*CH2CNHCH2 → *CH2CNHCH + *H over Rh(111) by RPBE//rev-vdW-DF2 (remark: not checked against measurements) → reaction energy (each species adsorbed separately) -0.04 eV
orthorhombic Pca2_1 Hf0.5Zr0.5O2 with La and Gd on 3.12% and 3.12% of the cation sites and compensating V_O on 1.56% of the O sites, zero stress, single Hf15Zr15LaGdO63 SQS, single domain, axis 1 ∥ long axis, axis 3 ∥ P (fluorite reference) by PBEsol (remark: not checked against measurements) → piezoelectric constant d33 -2.7 pm/V, piezoelectric constant d31 -1.7 pm/V, piezoelectric constant d32 -3.1 pm/V, piezoelectric constant d15 -2.6 pm/V, piezoelectric constant d24 8.4 pm/V, piezoelectric constant d33,f of a clamped film (along c) -4.32 pm/V
Nb_Li defect at the (11-20) 180° domain wall in R3c LiNbO3, Y wall, defect charged +4, at (0.25, 0.25, 0.25) of the rhombohedral cell of the unpolarized parent, 82 Å² of wall for each defect by PBEsol on r2SCAN+rVV10 geometries (remark: not checked against measurements) → barrier for the same area of wall without the defect 0.172 eV
free-standing 2H-WS2 monolayer with Si at the S site by r2SCAN+rVV10 (remark: such values missed their lab check) → transition level above valence band (+1/0) -0.24 eV, transition level below conduction band (+1/0) 2.21 eV, transition level relative to the vacuum level (+1/0) -6.19 eV, transition level above valence band (0/-1) 0.74 eV, transition level below conduction band (0/-1) 1.23 eV, transition level relative to the vacuum level (0/-1) -5.21 eV